Computed values

When the initial uptake of bis(ethylcyclopentadienyl)ruthenium after the inhibitor (dimethylamino)trimethylsilane (100 Pa; a layer with a one-molecule gap in each cell wherever it stays, which leaves SiOCH with none) on Ru(0001), with a full layer of H in fcc hollows versus methylated amorphous SiO2 (a model of SiOCH), with 2.8 Si-CH3 and 1.4 OH per nm² (at 10 Pa precursor) is calculated with transition-state theory on rev-vdW-DF2//r²SCAN+rVV10 (no better than guessing on published processes) (remark: this method missed its lab check on sticking probabilities; first steps on ideal surfaces, not a film's selectivity; one patch of a glass that a learned potential made; the limits are for a further step that takes 1 s or no time; the slab may have a lower form; this approach missed its lab check on selectivity; uptake on H-covered Ru may be too high; uptake on SiOCH may be too high), the lower limit of log10 of the uptake rate on H-covered Ru over that on SiOCH (150 °C) is 4.0 and the upper limit of log10 of the uptake rate on H-covered Ru over that on SiOCH (150 °C) is 7.0.